HSE06 gives the In–In complex (In_Si–In_Si) in silicon (Si) (ground-state structure at each charge state q) a lowest eigenvalue of the elastic dipole tensor in charge state 0 (positive for lattice expansion) of 3.9 eV, an intermediate eigenvalue of the elastic dipole tensor in charge state 0 (positive for lattice expansion) of 19.2 eV and an elastic dipole tensor, max. principal value (q = 0, > 0 for expansion) of 19.2 eV.
r²SCAN+rVV10 gives Ce:Hf0.5Zr0.5O2 in the antipolar Pbca phase, 12.5 cation% Ce (coherent with the (001) plane of the polar phase at +2% biaxial strain, in its own most stable orientation, one SQS supercell (Hf14Zr14Ce4O64)) a mean qB(Ce) of 2.41 e, a mean qB(Hf) of 2.73 e, a mean qB(Zr) of 2.69 e and a mean qB(O) of -1.34 e.
LAK on r²SCAN geometries predicts that an O atom (neighbours Ga at 1.85 Å (which has 4 O), Ga at 1.92 Å (4 O), Zn at 1.96 Å (4 O); 2.76 Å from the defect) at an O vacancy (charge 0; the missing O was bonded to 2 Ga and 1 Zn; nearest metals Zn at 1.5 Å, Ga at 1.9 Å, Ga at 2.4 Å, Zn at 3.2 Å and Zn at 3.4 Å) in amorphous Ga-Zn-O with Ga:Zn = 1:2 (remark: such values missed their lab check; a learned potential made the glass; the sign means little, as η is near 1) has a ¹⁷O C_Q of -5.21 MHz and a quadrupolar asymmetry parameter ηQ of 0.98.
HSE06 predicts that interstitial H near the interface of SiO2 on Si(001) (model 2) (7.0 Å into the Si from interface 2, bonded to 2 Si at charge +1, bonded to 1 Si at charge -1) (remark: one site in one model; its depth differs with its charge; this method missed its lab check) has an effective U for charge state 0 of -0.17 eV.
HSE06 on r²SCAN geometries gives an H atom (neighbours Zn at 1.52 Å (which has 3 O), Zn at 2.11 Å (4 O); nearest O at 2.14 and 2.54 Å) at an O vacancy with one H 2.8 Å away (charge 0; as H on metal; the missing O was bonded to 1 Ga and 3 Zn; the metals nearest to the vacant site are Zn at 1.9 Å, In at 2.2 Å, Zn at 2.6 Å, Zn at 2.7 Å and Zn at 3.1 Å) in amorphous InGaZnO4 (cooled at 3 K/ps) (remark: not checked against measurements; a learned potential made the glass; it may ionize in a larger cell; this form is never the stable one in HSE06) an isotropic hyperfine constant A_iso of ¹H of 32.9 MHz, a ¹H hyperfine coupling tensor principal component (smallest in magnitude) of 31.4 MHz, a ¹H hyperfine interaction along the principal axis of second-strongest coupling of 32.0 MHz and a ¹H HFCC (largest-magnitude principal component) of 35.3 MHz.
harmonic transition-state theory on r²SCAN+rVV10//rev-vdW-DF2 predicts that the reaction Co(CH3CH(CH2)NC(CH3)NCH(CH3)CH3)* → Co* + CH3CH(CH2)NC(CH3)NCH(CH3)CH3* on Co/Si-terminated CoSi(100) precovered with 15.4 Si per nm² (1.56 nm² surface supercell) (remark: the same calculation in rev-vdW-DF2 missed its lab check on clean surfaces' barriers; the surface itself rearranges; the layer rearranges into a higher form than its reference, and a lower one may exist; the layer is metastable; the slab's lower magnetic state isn't used) has a base-10 logarithm of the forward reaction rate constant in s⁻¹ at 200 °C of 0.4, a base-10 logarithm of the forward reaction rate constant in s⁻¹ at 300 °C of 2.6 and a base-10 logarithm of the forward reaction rate constant in s⁻¹ at 400 °C of 4.1.
r²SCAN predicts that a Zn atom (bonded to 5 O; 3.05 Å from the defect) at an O vacancy (charge +2; the missing O was bonded to 1 In and 2 Ga; nearest metals In at 2.2 Å, Ga at 2.4 Å, Ga at 2.8 Å, Ga at 2.9 Å and Zn at 3.0 Å) in amorphous In-Ga-Zn oxide (In:Ga:Zn = 1:3:2) (remark: not checked against measurements; a learned potential made the glass; without the cell's charged background, about 0.2 eV higher per unit of positive charge; with the core hole its sign may differ) has an initial-state Zn 1s core-level shift (CLS) from the mean Zn binding energy in the defect-free film of -0.06 eV and a ΔEB(Zn 1s, initial state) with respect to the same site in the defect-free cell of 0.17 eV.
r²SCAN predicts that Zr on Hf's site next to a vacancy of O in monoclinic HfO2 (P21/c) (charge -2, on the O site with 4 Hf at 2.14 to 2.25 Å) (remark: the ground state's spin is unsure; the vacancy's electrons may be shared out unevenly) has a Bader charge on a single O atom at 4.3 Å from the defect centre of -1.30 e and a Bader charge on a single Hf atom at 4.3 Å from the defect centre of 2.61 e.
HSE06 + one-dimensional multiphonon theory gives Al-site vanadium in rhombohedral lanthanum aluminate (net spin moment: 1 μB for charge +1, 2 μB for charge 0) (remark: other routes probably dominate; depends on where the coupling is taken; such values missed their lab check badly, and real capture can be far faster) a direct multiphonon electron capture cross-section at 300 K, charge state +1 of 4.1e-21 cm², a direct multiphonon electron capture cross-section at 150 K, charge state +1 of 8.2e-22 cm², a direct multiphonon electron capture cross-section at 450 K, charge state +1 of 3.2e-20 cm², a Cn (300 K, direct multiphonon capture, defect charge q = +1 before capture) of 6.4e-14 cm³/s and a thermal activation energy of σn near 300 K, electron capture at q = +1 of 0.11 eV.
rev-vdW-DF2//r²SCAN+rVV10 gives the reaction RuO4 → RuO3* + O* (dissociative adsorption) on bare Ru(0001) (1.01 nm² cell) (remark: not checked against measurements) a ΔE_ads before reaction (negative if bound) of -4.09 eV.
ωB97X-D3(BJ) gives gaseous PH2(hmds)⁺ (doublet, cation of: (bis(trimethylsilyl)amino)phosphine) a P–H interatomic distance (central atom to ligand) of 1.406 Å, an internuclear separation R(P–N) of 1.614 Å, a H–P–H angle of 105 deg and a θ(H–P–N) of 110 deg.
ωB97M-V/SMD//B3LYP-D4 gives the neutral hydrolysis of the B–O bond of the borosilicate glass model cluster B(OH)2–OSi(OH)3 in water (in water alone, 1 additional explicit solvent water, associative mechanism) (remark: this method missed its lab check) a maximum Gibbs energy rise from the reactants or any minimum to a later transition state at 25 °C of 83.0 kJ mol⁻¹ and a common logarithm of the transition-state theory (TST) rate per bond per second in pure water at 25 °C of -1.8.
r²SCAN+rVV10 gives a C atom (in C5H12CuNO; bonded to 3 H and N; 2.8 Å above the adsorbate-free surface's top heavy atom) of the adsorbed product of the step O-H* + Cu(dmap)2 → O-Cu(dmap)* + Hdmap (dmap = 1-dimethylamino-2-propoxo) on α-cristobalite SiO2(101) slab with single (Q3) silanols at a coverage of 4.9 nm⁻² (at a coverage of 0.61/nm²) (remark: the product may have lower forms) a smallest bonded C–H distance of 1.09 Å, a longest C–H bond length of 1.10 Å and an interatomic distance between bonded C and N atoms of 1.47 Å.
PBEsol ΔSCF on r²SCAN+rVV10 geometries predicts that a C atom (in C4H13N2OTi; bonded to 3 H and N; C-N 1.47 Å; one of 2 alike) of the adsorbed product of the step O-Ti(NMe2)3* + H2O → O-Ti(NMe2)2(OH)* + HNMe2 (earlier: Ti(NMe2)4 binds at O-H and loses NMe2 as HNMe2) on amorphous Ta2O5 with 4.7 OH groups/nm² (at a coverage of 0.79/nm²) (remark: not checked against measurements; one small patch, and a learned potential made the glass; the surface is metastable, as it has a lower form; the product may have lower forms) has a C 1s core-level shift referenced to C with 3 H neighbours and one N neighbour in Ti(NMe2)4 vapour, averaged over 8 such atoms of -1.29 eV.
harmonic transition-state theory on optB88-vdW//rev-vdW-DF2 predicts that the surface reaction C2H2(a) → 2 CH(a) on Si-terminated Mo3Si (110) precovered with 11.8 N per square nanometre (1.35 nm² surface supercell) (remark: the same calculation in rev-vdW-DF2 missed its lab check on clean surfaces' barriers; the layer has a lower arrangement that the search missed; the surface itself rearranges; the layer rearranges into a lower form than its reference; may include a further rebuilding of the surface; any barrier to entering the layer is left out) has a base-10 logarithm of the reaction probability per incident gas molecule at 300 °C, if not blocked by the layer of 0.0.
binary-encounter-Bethe (BEB) theory on G0W0 levels//ωB97X-D3(BJ) predicts that gaseous AlCl2(PH3) (name: dichloro(phosphine)aluminium) (remark: not checked against measurements) has a total electron-impact ionization cross section at 50 eV of 15.2 Å², a total electron-impact ionization cross section at 70 eV of 15.3 Å², a total electron-impact ionization cross section at 100 eV of 14.3 Å², a total electron-impact ionization cross section at 200 eV of 10.6 Å², a total electron-impact ionization cross section at 500 eV of 5.89 Å² and a total electron-impact ionization cross section at 1000 eV of 3.49 Å².
ωB97M-V//r²SCAN+rVV10 predicts that the reaction ZrBr3* + F* → Zr vacancy + ZrFBr3(g) at a top Zr atom (originally bonded to 6 F; already out on the surface, 6.4 Å from its lattice site) on fluorinated m-ZrO2(-111) with 18.0 F/nm² (restructured surface, 1.33 nm² supercell) (remark: not checked against measurements; the surface has many rebuilt forms, and lower ones may exist; the surface is metastable, as it has a lower form) has an E_des of the etch product of 2.59 eV.
RPBE gives an isolated Mo adatom on Al(111) whose top layer contains Ag at a fraction of 1/4 (remark: the same calculation in r2SCAN+rVV10 missed its lab check on metal adatoms; a lower site may have been missed; the adatom is metastable, as it's lower once it enters or rearranges the surface; functionals disagree on its spin; the added element's arrangement is assumed) an E_ads (vs. isolated atom, negative = bound) of -2.388 eV.
HSE06 + one-dimensional multiphonon theory gives interstitial F in bixbyite In2O3 (Ia-3) (net spin 1 μB at charge 0 and 0 μB at charge -1) (remark: one vibration describes it poorly; the host also self-traps holes; from an extrapolated curve; near or past the s-wave limit, so it only shows fast capture; such values missed their lab check badly, and real capture can be far faster) a direct MPE hole capture cross section at 300 K (initial charge -1) of 1.8e-13 cm², a direct MPE hole capture cross section at 150 K (initial charge -1) of 3.2e-13 cm², a direct MPE hole capture cross section at 450 K (initial charge -1) of 1.2e-13 cm², a hole capture coefficient Cp at 300 K by direct multiphonon capture, initial charge state -1 of 9.4e-07 cm³/s and an Ea of the hole-capture cross-section σp(T) around 300 K (initial charge state q = -1) of -0.02 eV.
B3LYP-D4/C-PCM with no outer waters gives the aqueous species Mn(SO4)2(H2O)4²⁻ (octahedral, sextet, ligand bound by 2 sulfuryl O; ligand, in any protonation state: sulfate) a highest vibrational wavenumber in the harmonic approximation of 3809 cm^-1.
detailed balance with unit sticking on r²SCAN+rVV10//rev-vdW-DF2 gives CO adsorbed on Ir(100) (remark: the same calculation in rev-vdW-DF2 missed its lab check on binding energies) a log₁₀ of the desorption rate coefficient in s⁻¹ at 200 °C of -10.0, a log₁₀ of the desorption rate coefficient in s⁻¹ at 300 °C of -5.6 and a log₁₀ of the desorption rate coefficient in s⁻¹ at 400 °C of -2.5.
r²SCAN predicts that substitutional Ti on the Co sublattice at the Σ9 (221)[1-10] symmetric tilt boundary of CaF2-type CoSi2 (solute coverage of one atom per 1.27 nm²) (remark: not checked against measurements; the fracture surfaces are metastable) has a Rice-Wang strengthening energy per solute atom (positive = strengthening, negative = embrittling), solute in its most stable site on either fracture surface of 0.41 eV, a change in work of separation per unit area (solute at its most stable site on either fracture surface) of 0.05 J/m² and a free-surface segregation energy from its most stable form, off the lattice sites beside an empty Co site, in bulk CoSi2 (negative if bound) (solute at its most stable site on either fracture surface) of -1.63 eV.
r²SCAN gives an O atom (bonded to 3 In; 2.57 Å from the defect) at an O vacancy holding one H (charge +1; as H on metal; the missing O was bonded to 3 In and 1 Zn; nearest metals In at 2.2 Å, In at 2.3 Å, Zn at 2.7 Å, In at 2.7 Å and Zn at 3.6 Å) in amorphous mixed oxide of indium, gallium and zinc in the atomic proportions 10:1:1 (remark: such values missed their lab check; a learned potential made the glass) a ¹⁷O C_Q of 4.14 MHz and a quadrupolar asymmetry parameter ηQ of 0.27.
r²SCAN+rVV10//rev-vdW-DF2 predicts that the reaction Si3H8* + Cl* → SiH3SiH2SiH2* + HCl* on Si-terminated MnP-type RhSi(011) (axes b < a < c) precovered with 7.6 Cl per nm² (1.58 nm² surface supercell) (remark: the same calculation in rev-vdW-DF2 missed its lab check on clean surfaces' barriers; the layer rearranges into a higher form than its reference, and a lower one may exist; it binds differently on the clean surface; the clean surface's value is doubtful) has a ΔΔE_TS (covered − clean, each vs. gas phase) of 1.72 eV.
r²SCAN + T-matrix and Boltzmann transport gives In-site Mo (Mo_In) in indium arsenide (InAs) (charge state +1, 2 unpaired electrons, free-carrier scattering neglected) (remark: this method missed its lab check on dopants that give free carriers; the defect's scattering is probably a little low; leaves out scattering by the defect's spin or reorientation; the host's gap nearly or wholly closes in this functional) a κL at 300 K with 1 × 10¹⁷ defects/cm³ of 24.2 W m-1 K-1, a 300 K lattice thermal conductivity at a defect density of 1E18 cm-3 of 24.1 W m-1 K-1, a phonon thermal conductivity at 300 K and a defect density of 1 × 10¹⁹ cm⁻³ of 23.3 W m-1 K-1, a lattice contribution to the thermal conductivity at 300 K with 1 × 10²⁰ defects per cm³ of 18.5 W m-1 K-1 and a kL (300 K, defect conc. 1e21 cm⁻³) of 9.97 W m-1 K-1.
r²SCAN on r²SCAN+rVV10 geometries gives a freestanding (001)-oriented monoclinic Hf0.5Zr0.5O2 (P21/c) thin film with a thickness of 6 cation layers (Hf and Zr on alternating planes, 2×1 lateral cell, bare faces, 1 Zn_Hf + 1 V_O in each 53 Å² cell, dopants in the first subsurface cation plane of the face that had the lower vacuum level prior to doping) (remark: the same calculation in r2SCAN+rVV10 missed its lab check) an E_seg relative to the middle of the film (negative means favorable) of -0.546 eV per Zn.
ωB97M-V/C-PCM//B3LYP-D4 gives Al-As bond breaking by H2O in the water-solvated Al(OH)2(H2O)-AsH2 cluster model of AlAs (hydrolysis in pure H₂O, 3 explicit waters in addition to the reactants) (remark: this method missed its lab check; in ωB97M-V/SMD it lies below a neighboring minimum, so is no barrier from that side; includes the metal's uptake of water; the metal may hold too few waters) a ΔG of TS2 vs. separated reactants (H transfer, 25 °C) of 1.4 kJ mol⁻¹.
r²SCAN gives an O atom (neighbours Ga at 1.85 Å (which has 4 O), Ga at 1.95 Å (5 O), In at 2.13 Å (3 O); 2.87 Å from the defect) at an O vacancy (charge +1; the missing O was bonded to 1 In and 2 Ga; nearest metals In at 2.1 Å, Ga at 2.2 Å, Ga at 2.4 Å, Ga at 2.8 Å and Ga at 2.8 Å) in amorphous In-Ga-O with In:Ga = 1:5 (remark: not checked against measurements; a learned potential made the glass; this form is never the stable one in HSE06) a ¹⁷O isotropic hyperfine coupling constant of -116 MHz, a ¹⁷O hyperfine coupling Axx (smallest-magnitude principal value) of -102 MHz, a principal ¹⁷O HFCC (middle in magnitude) of -103 MHz and a ¹⁷O hyperfine coupling Azz (largest-magnitude principal value) of -142 MHz.
rev-vdW-DF2//r²SCAN+rVV10 predicts that the reaction OH(surface) + HBr(g) → Br(surface) + H2O(g) on rearranged form of amorphous Al2O3 with OH, after replacing 1.8 OH per nm² by Br (1.11 nm² cell) (remark: not checked against measurements; a rebuilt layer, which a real surface needn't reach; one patch of a glass that a learned potential made) has an avg. reaction energy, initial coverage 0.9 nm⁻², final coverage as stated of 0.26 eV.
transition-state theory on RPBE with PBEsol's prefactor gives isolated Ir(ads) at step B (triangular microfacet) of Hf(0001) (remark: the same calculation in r2SCAN+rVV10 missed its lab check on barriers; the adatom is metastable, as it's lower once it enters or rearranges the surface) a terrace site-to-site jump frequency per path at 25 °C of 8.9e+06 s⁻¹, a terrace site-to-site jump frequency per path at 100 °C of 1.1e+08 s⁻¹, a terrace site-to-site jump frequency per path at 250 °C of 2e+09 s⁻¹ and a terrace site-to-site jump frequency per path at 400 °C of 9.7e+09 s⁻¹.
RPBE on rescaled PBEsol geometries predicts that the close-packed A-type ledge, whose riser is a square microfacet, on the (111) face (titanium termination) of titanium nitride (TiN) (Fm-3m) (monolayer-high step from the (112) vicinal, 6.9 Å wide terraces, unreconstructed, second-lowest-energy termination (PBEsol, μ midway between pure-element limits), nitrogen-rich by 0.33 atoms per period vs crystal and terraces, least-coordinated Ti has 3 neighbours) (remark: the same calculation in r2SCAN+rVV10 missed its lab check; the unreconstructed terrace may be unstable against steps) has a step formation energy per period at chemical potentials midway between the elemental limits of -446 meV, a step energy per unit length at chemical potentials midway between the pure-element limits of -147.5 meV/Å, a formation energy per step period at the chemical potential of elemental titanium of 65 meV and a formation energy per step period at the chemical potential of elemental nitrogen of -958 meV.
TASK on r²SCAN geometries predicts that Ti-doped 3C-SiC (F-43m) with 6.25% of the Si sites substituted (3.0×10²¹ cm⁻³) (periodically doped with neutral impurities, r2SCAN cell parameters from before doping, excluding SOC) (remark: not checked against measurements) has an EV(doped) − EV(undoped) with the host cores aligned of -0.216 eV, a spectral weight PKm(k) of the valence band edge state of 92 %, a fraction of the valence band edge state on titanium of 4.4 %, a conduction-band shift ΔEc relative to the undoped crystal, aligned at the host cores of 0.014 eV, an unfolded spectral weight of the conduction band minimum of 84 % and a Ti character of the CBM of 12 %.